Co5MgZr4 [P4/mmm] / r2SCAN / nearest-neighbour bond length d(Zr–Co) 2.68 Å / nearest-neighbour bond length d(Mg–Co) 2.77 Å
AgLa2Zn5 [Cmcm] / r2SCAN / DOS at E_F 0.70 per eV per atom
Au4Cu7Ge [P-1] / r2SCAN / germanium electric field gradient (V_zz) 15.3 ×10²¹ V/m² / quadrupole asymmetry parameter for germanium 0.19 / abs(C_Q) for Ge 72.3 MHz / highest-frequency Ge NQR line 12.0 MHz
Na6Hg3F14 [P3] / r2SCAN / magnetization 0.067 T
HfSc2Y [C2/m] / r2SCAN / heat of formation 0.1 eV atom⁻¹
CeCr2O8Tl [C2/m] / r²SCAN+U / opposite-spin valence band edge below the VBM 2.48 eV / CBM offset between the two spin channels 0.02 eV
Al3Ba2Ga2 [C2/m] / r2SCAN / closest Al–Al contact distance 2.61 Å / nearest-neighbour bond length d(Ga–Al) 2.63 Å / nearest-neighbour bond length d(Ba–Al) 3.51 Å
In3NaS5 [Pbam] / r²SCAN shifted to the HSE06 gap / computed E_onset − E_g 0.36 eV / E_onset (direct absorption, α = 10/μm) 3.19 eV / coefficient of direct absorption for 589 nm light 0.00 per μm / ideal solar cell efficiency for a 0.5 μm thick absorber with direct absorption only 10.5 %